[PBEsol] lanthanum iron aluminum oxide (La2FeAlO6) (space group I4/m, tetragonal), (100) surface plane, 10.8 Å film (remark: not the ground state): surface energy per unit area = 1.07 J m-2
[HSEsol] hexagonal Co3N, Co-site Mn (Mn_Co), 1 in 18: total spin moment m_s of the cell = 26 Bohr magnetons, maximum spin magnetic moment on a single atom = 3.173 Bohr magnetons
[r2SCAN] Sc-Au-Al compound Sc5AuAl4 (space group P4/mmm, tetragonal), (110) surface plane, 9.5 Å film: surface energy per unit area = 1.34 J m-2
[SevenNet-l3i5 (machine-learned potential)] CaLaS2 (space group P4/mmm): Hill-averaged shear modulus G_H = 27.90 GPa, VRH-averaged elastic modulus E = 73.30 GPa, C11 = 100.3 GPa, C12 = 68.71 GPa, C13 = 27.68 GPa, C33 = 140.7 GPa
[r2SCAN] Sr-Mg-In compound SrMg5In6, (010) film, about 7 Å thick ({110} on the underlying tetragonal axes), with Sn for the outermost In: E_vac − E_F = 4.07 eV
[MN15] calcium chromium fluoride (CaCrF5) (space group C2/c, monoclinic): maximum spin magnetic moment on a single atom = 2.903 Bohr magnetons
[PET-OMat-S (machine-learned potential)] Nb4Pd9Pt3 (space group Cm): bulk modulus = 211 GPa
[r2SCAN] Y-Ru-Al compound YRuAl11 (space group P-1, triclinic), neutral N in an interstitial position (N_i), 26-atom cell: mean density of states in a window of roughly ±0.4 eV centred on E_F = 0.352 states/eV per atom
[HISS] strontium gallium nitride (Sr6Ga5N) (space group R-3c, rhombohedral), neutral Sr vacancy (V_Sr), 24-atom cell: mean density of states in a window of roughly ±0.4 eV centred on E_F = 0.316 states/eV per atom
[r2SCAN+D3(BJ)] CdI2-type HfTe2, Te-site S (S_Te), 1 in 18: energy of substitution = -1.24 eV
[PBEsol] yttrium aluminum sulfide (Y4AlS6) (space group C2, monoclinic): V/N = 21.3 Å³/atom
[r2SCAN] Mg-Y-Pt compound Mg4YPt2 (space group P42/mnm, tetragonal), neutral B in an interstitial position (B_i), 28-atom cell, from the pure elements: ΔE_f = 0.96 eV
[HSE06] CdZnSeTe(010) (space group Cc, monoclinic), 4.3 Å film: IP = 6.16 eV
[r2SCAN] Sr-Pd-Ga compound SrPd2Ga (space group P63/mmc, hexagonal): formation energy from the elements = -0.74 eV/atom
[r2SCAN] barium lead oxide (Ba3PbO4) (space group P4mm, tetragonal) (remark: doubtful: it includes the strain energy of another functional's geometry): mixing enthalpy with respect to P4/nmm PbO and P4/nmm BaO = 7.350 meV/atom
[r2SCAN+rVV10] Mg2Sn2GeO8 (space group C2/m, monoclinic): calculated minimum direct band gap = 3.115 eV
[r2SCAN] chromium hafnium titanium nitride (Cr3HfTi2N6) (space group P3m1, trigonal), neutral Cr vacancy (V_Cr) (site 1 of 3), 48-atom cell: mean outward relaxation of the nearest neighbours around the defect = 0.103 Å, displacement d_max of the most displaced host atom = 0.124 Å
[PET-OMAD-S (machine-learned potential)] CuZn3Ga (space group Cmcm): V/N = 14.1 Å³/atom
[r2SCAN] Hf3TiS2Se6 (space group C2/m, monoclinic): calculated VBM–CBM gap = 0.33 eV
[HSE06] La-Ir-Ag-Ga compound La2Ir3AgGa4 (space group P-4m2, tetragonal), neutral Ga vacancy (V_Ga) (site 3 of 3), 30-atom cell, from the pure elements (remark: doubtful: it includes the strain energy of another functional's geometry): ΔE_f = 1.49 eV
[HSE06] gamma-Y2Si2O7 (space group P21/c, monoclinic), Si-site Ga (Ga_Si), 1 in 8: a = 4.754 Å, b = 10.89 Å, unit cell dimension c = 5.600 Å, average of the 4 shortest interatomic distances from the doping site = 1.816 Å, change in cell volume per atom = 1.622 %
[PBEsol] Y-Ni-Al compound Y3Ni6Al2 (space group Im-3m, cubic), Y-site Zr (Zr_Y), 1 in 12: energy of substitution = 0.02 eV
[MACE-MPA-0+D3(BJ) (machine-learned potential)] calcium lead iodide (Ca2PbI6) (space group P-31m, trigonal), sheet, 1 layer: cleaving energy = 0.18 J m-2
[OFR2] magnesium cadmium mercury sulfide (Mg2Cd2HgS5) (space group Cm, monoclinic): directionally averaged hole effective mass (harmonic mean) = 0.483 m0
[vdW-DF3-opt2] Ge3Si2C (space group I-4m2), (100) surface, 7.4 Å film, hydrogen-capped: electron affinity = 3.86 eV
[mBEEF] Mg-La-Y-Ir compound Mg3LaY2Ir3 (space group Amm2, orthorhombic), (010) surface plane, 18.8 Å film (remark: doubtful: it includes the strain energy of another functional's geometry): surface energy per unit area = 1.28 J m-2
[LDA] SnSSe (space group P63mc, hexagonal), sheet, 2 layers: directionally averaged hole effective mass (harmonic mean) = 0.371 m0
[HISS] manganese boride (Mn2B) (space group I4/mcm, tetragonal), Mn-site Fe (Fe_Mn), 1 in 16: mean density of states in a window of roughly ±0.4 eV centred on E_F = 0.300 states/eV per atom, DOS spin polarization near E_F = -1.39 %, total spin moment m_s of the cell = 43.98 Bohr magnetons, maximum spin magnetic moment on a single atom = 3.065 Bohr magnetons
[HISS] barium magnesium phosphide (Ba2MgP2) (space group Cmc21, orthorhombic), (100) surface plane, 6.6 Å film: IP = 3.53 eV
[PBEsol] Cd4HgTe5 (space group Cm), (010) surface, 9.2 Å film: surface energy per unit area = 0.24 J m-2
[PET-OMat-S (machine-learned potential)] Ag2HgGeS3Se (space group Cm, monoclinic): V/N = 24.7 Å³/atom
[PET-OMat-S (machine-learned potential)] Tb-Co-Al compound Tb2Co2Al (space group Immm, orthorhombic), (100) surface plane, 8.1 Å film: surface energy per unit area = 1.25 J m-2